Calculated properties

Calculations on a sheet of Sb3GaSeS3Te2 (space group Cm) (2 layers) with PBEsol+D3(BJ) (remark: doubtful) yield an electron affinity of 5.37 eV.
Calculations on the (11-20) facet of trigonal ordered Cd₀.₅Zn₀.₅Se₀.₅Te₀.₅ (space group P3m1) (film 4.3 angstroms in thickness) with PBEsol yield an electron affinity of 3.34 eV.
With r²SCAN+D3(BJ)-ATM, we obtain for a freestanding sheet of 3R-WS₂ (2 layers thick) an electron affinity of 4.02 eV.
Calculations on the (1 1 0) facet of cubic CaCl₂ (space group Fm-3m) (film 7.0 angstroms in thickness) with rev-vdW-DF2 yield an electron affinity of 2.10 eV.
Calculations on the (0 1 0) facet of monoclinic CdHgZnTe₃ (space group Cm) (film 9.2 angstroms in thickness) with HSE06@PBE yield an electron affinity of 3.82 eV.
Calculations on the (11-20) facet of trigonal ordered Mg₀.₅Zn₀.₅O (space group P3m1) (film 8.2 angstroms in thickness) with LDA yield an electron affinity of 4.00 eV.
Calculations on the (11-20) facet of trigonal AuInTe₂ (space group P3m1) (film 6.8 angstroms in thickness) with PBEsol yield an electron affinity of 4.45 eV.
Calculations on the (1 0 0) facet of orthorhombic BaBiO₂Cl (space group Cmcm) (film 11.6 angstroms in thickness) with LDA yield an electron affinity of 4.43 eV.
Calculations on a sheet of PtSiSe2TeS (space group Cm) (1 layer) with PBE+D3(BJ) (remark: doubtful) yield an electron affinity of 5.02 eV.
With PBEsol, we obtain for a (10-10)-oriented slab of Li₃LaBi₂ (thickness ≈ 12 Å, Cu substituted for the outermost Li) an electron affinity of 4.36 eV.
Calculations on the (010) surface of YScInN3 (space group Imm2) (7.1 Å film) with r²SCAN+D3(BJ)-ATM yield an electron affinity of 2.34 eV.
Calculations on the (11-20) facet of rhombohedral ordered Ga₀.₅Al₁.₅O₃ (space group R-3) (film 7.3 angstroms in thickness) with PBE yield an electron affinity of 4.20 eV.
Calculations on the (0001) surface of Rh2O3 (space group R-3c) (9.3 Å film) with HSE06@PBE yield an electron affinity of 4.37 eV.
As measured, InN (P63mc) has an electron affinity of 5.7 eV. Calculations on the (1 1 0) facet of cubic InN (film 7.1 angstroms in thickness) with revTPSS yield an electron affinity of 4.60 eV.
Calculations on the (0 1 0) facet of monoclinic AlGa₅As₆ (space group Cm) (film 12.2 angstroms in thickness) with HSE06@PBE yield an electron affinity of 3.77 eV.
With PBE+D3(BJ), we obtain for the (11-20) facet of rhombohedral ordered AlP₀.₅As₀.₅ (space group R3m) (film 9.9 angstroms in thickness) an electron affinity of 4.58 eV.
Calculations on the (1 0 0) facet of monoclinic Pb₂Si₃C₅ (space group C2) (film 11.2 angstroms in thickness) with HSE06@PBE yield an electron affinity of 2.96 eV.
With r2SCAN, we obtain for the (0 1 0) facet of monoclinic ordered GaAs₀.₅P₀.₅ (space group Cm) (film 17.6 angstroms in thickness) an electron affinity of 3.81 eV.
Calculations on the (1 1 0) facet of orthorhombic ordered Mg₀.₅CdZn₀.₅SO (space group Amm2) (film 7.0 angstroms in thickness) with PBE yield an electron affinity of 4.16 eV.
Measurements on Si3N4 (amorphous) find an electron affinity of 2.1 eV. Calculations on the (0001) facet of β-Si₃N₄ (space group P6₃/m) (film 4.4 angstroms in thickness) with PBEsol yield an electron affinity of 4.64 eV.
With PBE+D3(BJ), we obtain for a freestanding sheet of orthorhombic HgSO₄ (space group Pmn2₁) (layer number N = 1) an electron affinity of 5.08 eV.
With PBE, we obtain for the (11-20) surface of PbSnSeTe (space group R3m) (6.6 Å film) an electron affinity of 3.97 eV.
With HSE06@PBE, we obtain for the (1 0 0) facet of tetragonal ordered Hf₀.₅Zr₀.₅O₂ (space group I-4m2) (film 6.0 angstroms in thickness) an electron affinity of 2.12 eV.
With HSE06@PBE, we obtain for the (1 1 0) facet of α-CsCl (space group Pm-3m) (film 11.5 angstroms in thickness) an electron affinity of 0.78 eV.